Task: estimate the MACE-MPA-0 (machine-learned potential) result for ordered InGa0.5Al0.5O3 in Cm (+1.5% strain applied along the [010] axis).
Answer: strain energy per atom 1.491 meV per atom and σ_uniaxial (tensile > 0) 2.567 GPa